{"formula": "cubic Ti6Al2O", "sg": "Fm-3m, cubic", "case": "substitutional Pb impurity at the Ti site (Pb_Ti), sublattice concentration 1/24", "xc": "TM", "remark": "doubtful: it includes the strain energy of another functional's geometry", "substitution energy [eV]": 2.72}
{"formula": "Ba2CuO4", "sg": "I4/mmm", "case": "Ag substituting for Cu, 1 in 5", "xc": "PBEsol+DMFT", "largest lasting moment of a d shell in the paramagnet [μB]": 0.034, "largest instantaneous moment of a d shell [μB]": 0.880}
{"formula": "Mg12In3Bi", "sg": "P4/mmm", "case": "neutral Bi-on-Mg antisite (site 5 of 5), 32-atom cell", "xc": "HSE06", "remark": "doubtful", "density of states within about 0.4 eV of the Fermi level [states/eV per atom]": 0.330}
{"formula": "cubic Mg2LaAg", "sg": "F-43m, cubic", "case": "neutral vacancy on the Ag sublattice (V_Ag), supercell size: 64 atoms", "xc": "PBEsol", "density of states within about 0.4 eV of the Fermi level [states/eV per atom]": 0.629}
{"formula": "monoclinic Ag3Br4Cl", "sg": "Cm, monoclinic", "xc": "r2SCAN", "volume [Å³ per atom]": 27.3}
{"formula": "tetragonal Nb5Ir4Rh", "sg": "P4/mmm, tetragonal", "case": "substitutional Pd impurity at the Rh site (Pd_Rh), sublattice concentration 1/4", "xc": "r2SCAN", "lattice constant a [Å]": 2.858, "lattice constant c [Å]": 19.36, "mean distance from the doped site to its 12 nearest neighbours [Å]": 2.833, "change in volume per atom [%]": 0.153}
{"formula": "NbV3O10", "sg": "Pm", "xc": "r²SCAN+D3(BJ)", "remark": "doubtful: the cell and its end members may not have kept one structure", "energy of mixing from V2O5 and Nb2O5 in the Pmmn structure [meV/atom]": 16.84}
{"formula": "Mo2P3", "sg": "P-6m2", "case": "Se substituting for P (6-fold site), 1 in 21", "xc": "LDA", "remark": "doubtful: it includes the strain energy of another functional's geometry", "substitution energy [eV]": 1.63}
{"formula": "TiVMo2N4", "sg": "P-6m2", "xc": "PBEsol+DMFT", "largest lasting moment of a d shell in the paramagnet [μB]": 0.139, "largest instantaneous moment of a d shell [μB]": 1.680, "mass enhancement of the quasiparticles": 1.169}
{"formula": "trigonal In2S (10-10) surface", "sg": "P31m, trigonal", "case": "film thickness 22.8 Å", "xc": "r2SCAN", "surface energy [J/m²]": 0.28}
{"formula": "Cu3Au-type CrPt3", "case": "substitutional Bi impurity at the Pt site (Bi_Pt), sublattice concentration 1/24", "xc": "WC", "density of states within about 0.4 eV of the Fermi level [states/eV per atom]": 1.036, "spin polarisation near the Fermi level [%]": 64.75, "largest spin moment on one atom [μB]": 2.901}
{"formula": "tetragonal K4InBr5 (001) surface", "sg": "I4/m, tetragonal", "case": "film thickness 6.5 Å", "xc": "HSE06", "ionization potential [eV]": 5.68}
{"formula": "tetragonal CeAgAs2", "sg": "P4/nmm, tetragonal", "xc": "optPBE-vdW", "remark": "doubtful: it includes the strain energy of another functional's geometry", "energy of formation [eV per atom]": -0.75}
{"formula": "triclinic Ba3CaW2O6F8", "sg": "P1, triclinic", "xc": "r2SCAN", "remark": "doubtful: it includes the strain energy of another functional's geometry", "energy of formation [eV per atom]": -3.41}
{"formula": "Ba2TiSnO6", "sg": "Fm-3m", "case": "P substituting for O, 1 in 24", "xc": "HLE17", "computed widest gap near the Fermi level [eV]": 0.953}
{"formula": "hexagonal Ti2ZnN", "sg": "P63/mmc, hexagonal", "xc": "PBEsol+DMFT", "largest lasting moment of a d shell in the paramagnet [μB]": 0.090, "largest instantaneous moment of a d shell [μB]": 1.574}
{"formula": "ferropseudobrookite (FeTi2O5)", "case": "neutral vacancy on the O sublattice (V_O) (next to 2 Fe and 2 Ti), supercell size: 48 atoms", "xc": "r²SCAN+rVV10", "net spin moment of the cell [μB]": 22, "largest spin moment on one atom [μB]": 3.547}
{"formula": "TaNbC2", "sg": "P4/nmm", "case": "(100) surface, 4.7 Å film", "xc": "HSE06", "density of states within about 0.2 eV of the Fermi level [states/eV per atom]": 0.473}
{"formula": "tetragonal SrCaIr2Si2", "sg": "P4mm, tetragonal", "xc": "PBEsol", "density of states within about 0.4 eV of the Fermi level [states/eV per atom]": 0.487}
{"formula": "Sc3Si5", "sg": "P1", "case": "neutral Sc vacancy (10-fold site), 32-atom cell, Si-rich", "xc": "HSE06", "remark": "doubtful: it includes the strain energy of another functional's geometry", "defect formation energy [eV]": 2.12}
{"formula": "rhombohedral CuGePS", "sg": "R3m, rhombohedral", "case": "substitutional Ga impurity at the Ge site (Ga_Ge), sublattice concentration 1/13", "xc": "PBEsol", "density of states within about 0.4 eV of the Fermi level [states/eV per atom]": 0.156}
{"formula": "W2S3Se", "sg": "Cm", "case": "sheet, 1 layer", "xc": "LDA", "remark": "doubtful", "ionization potential [eV]": 5.98}
{"formula": "trigonal Ba2SrAg6", "sg": "P-31m, trigonal", "xc": "r2SCAN", "lattice constant a [Å]": 8.373, "lattice constant c [Å]": 4.253}
{"formula": "tetragonal CaRh2Ge2 (100) surface", "sg": "I4/mmm, tetragonal", "case": "film thickness 4.1 Å", "xc": "r2SCAN", "density of states within about 0.2 eV of the Fermi level [states/eV per atom]": 0.628}